Computed values

| Crystal | Space group | Case | Functional | Remark | Core-level N 1s binding-energy shift (relative to N on C's site at charge +1) [eV] |
|---|---|---|---|---|---|
| 4H-SiC | P63mc | Ti_{Si}–N_{i} pair, 4H polytype, charge -1, on the Si site with 4 C at 1.88 to 1.89 Å and the C site with 4 Si at 1.88 to 1.90 Å, atom: N with 1 C at 1.38 Å, 1 Si at 1.63 Å and 1 Ti at 1.83 Å, part of the defect | PBEsol ΔSCF on r2SCAN geometries | such values missed their lab check | -2.99 |